First-principles data

## Y4InZn (space group P4/mmm)
GGA-PBEsol results
elastic constant C33: 73.44 GPa
elastic constant C44: 48.77 GPa
Poisson's ratio (Hill average): 0.262
longitudinal speed of sound in a polycrystal: 4.091 km/s
transverse speed of sound in a polycrystal: 2.322 km/s
elastic Debye temperature: 258.1 K

## La3Au3Bi2SbH3 (space group R3)
GGA-PBEsol results
elastic constant C33: 82.29 GPa
elastic constant C44: 47.05 GPa
Poisson's ratio (Hill average): 0.274
longitudinal speed of sound in a polycrystal: 3.475 km/s
transverse speed of sound in a polycrystal: 1.940 km/s
elastic Debye temperature: 233.5 K

## C2 P1 Ta4 Zn1 (space group P-6m2, No. 187)
GGA-PBEsol results
elastic constant C33: 326.2 GPa
elastic constant C44: 159.0 GPa
Poisson's ratio (Hill average): 0.237
longitudinal speed of sound in a polycrystal: 5.507 km/s
transverse speed of sound in a polycrystal: 3.231 km/s
elastic Debye temperature: 446.2 K

## Ag2 Ba1 La1 Sb2 (space group P-3m1, No. 164)
GGA-PBEsol results
elastic constant C33: 55.87 GPa
elastic constant C44: 30.59 GPa
Drude plasma energy (mean over directions): 2.410 eV
Drude plasma energy (in the basal plane): 2.870 eV
Drude plasma energy (along c): 0.970 eV
resistivity times mean free path, ρλ (mean over directions): 29.80 10⁻¹⁶ Ω m²

## Mo1 Ta4 (space group R-3m, No. 166)
HSE06 results
elastic constant C33: 357.7 GPa
elastic constant C44: 84.45 GPa
Poisson's ratio (Hill average): 0.339
longitudinal speed of sound in a polycrystal: 4.553 km/s
transverse speed of sound in a polycrystal: 2.250 km/s
elastic Debye temperature: 289.8 K

## Mo1 Nb6 Pd1 (space group I4/mmm, No. 139)
HSE06 results
elastic constant C33: 288.2 GPa
elastic constant C44: 67.43 GPa
Poisson's ratio (Hill average): 0.348
longitudinal speed of sound in a polycrystal: 5.658 km/s
transverse speed of sound in a polycrystal: 2.729 km/s
elastic Debye temperature: 354.4 K

## Sr2LaAl9 (space group R-3m)
GGA-PBEsol results
elastic constant C33: 123.2 GPa
elastic constant C44: 39.00 GPa
Poisson's ratio (Hill average): 0.239
longitudinal speed of sound in a polycrystal: 5.626 km/s
transverse speed of sound in a polycrystal: 3.295 km/s
elastic Debye temperature: 393.1 K

## Mg1 Se3 Sn1 (space group R-3, No. 148)
GGA-PBEsol results
elastic constant C33: 82.63 GPa
elastic constant C44: 17.76 GPa
Poisson's ratio (Hill average): 0.339
longitudinal speed of sound in a polycrystal: 4.093 km/s
transverse speed of sound in a polycrystal: 2.020 km/s
elastic Debye temperature: 233.1 K

## KNa2AsO4 (space group I-42m)
GGA-PBEsol results
elastic constant C33: 41.63 GPa
elastic constant C44: 25.20 GPa
Poisson's ratio (Hill average): 0.296
longitudinal speed of sound in a polycrystal: 4.820 km/s
transverse speed of sound in a polycrystal: 2.596 km/s
elastic Debye temperature: 349.2 K

## Ag1 N1 Ru1 Sr2 (space group P4/mmm, No. 123)
GGA-PBEsol results
elastic constant C33: 335.7 GPa
elastic constant C44: 25.42 GPa
Drude plasma energy (mean over directions): 4.427 eV
Drude plasma energy (in the basal plane): 2.426 eV
Drude plasma energy (along c): 6.857 eV
resistivity times mean free path, ρλ (mean over directions): 16.63 10⁻¹⁶ Ω m²

## Sc2TiGaC (space group P4/mmm)
GGA-PBEsol results
elastic constant C33: 309.4 GPa
elastic constant C44: 91.10 GPa
Poisson's ratio (Hill average): 0.184
longitudinal speed of sound in a polycrystal: 7.522 km/s
transverse speed of sound in a polycrystal: 4.679 km/s
elastic Debye temperature: 607.5 K

## Ti5Fe (space group P4/mmm)
HSE06 results
elastic constant C33: 203.4 GPa
elastic constant C44: 90.68 GPa
Poisson's ratio (Hill average): 0.267
longitudinal speed of sound in a polycrystal: 6.790 km/s
transverse speed of sound in a polycrystal: 3.826 km/s
elastic Debye temperature: 506.4 K

## Ag2 Ba1 Ca1 Zn2 (space group P-3m1, No. 164)
GGA-PBEsol results
elastic constant C33: 47.88 GPa
elastic constant C44: 12.02 GPa
Drude plasma energy (mean over directions): 4.426 eV
Drude plasma energy (in the basal plane): 5.076 eV
resistivity times mean free path, ρλ (mean over directions): 15.44 10⁻¹⁶ Ω m²
resistivity times mean free path, ρλ (in the basal plane): 12.36 10⁻¹⁶ Ω m²

## Nb2 Zn1 (space group I4/mcm, No. 140)
GGA-PBEsol results
elastic constant C33: 266.7 GPa
elastic constant C44: 119.8 GPa
Drude plasma energy (mean over directions): 3.928 eV
Drude plasma energy (in the basal plane): 3.504 eV
Drude plasma energy (along c): 4.661 eV
resistivity times mean free path, ρλ (mean over directions): 11.70 10⁻¹⁶ Ω m²

## Sc2Sn (space group P63/mmc)
GGA-PBEsol results
elastic constant C33: 154.2 GPa
elastic constant C44: 42.09 GPa
Poisson's ratio (Hill average): 0.282
longitudinal speed of sound in a polycrystal: 4.981 km/s
transverse speed of sound in a polycrystal: 2.743 km/s
elastic Debye temperature: 325.7 K

## Sr1 Te2 (space group I4/mcm, No. 140)
r²SCAN results
elastic constant C33: 54.33 GPa
elastic constant C44: 20.04 GPa
Poisson's ratio (Hill average): 0.250
longitudinal speed of sound in a polycrystal: 3.409 km/s
transverse speed of sound in a polycrystal: 1.969 km/s
elastic Debye temperature: 198.4 K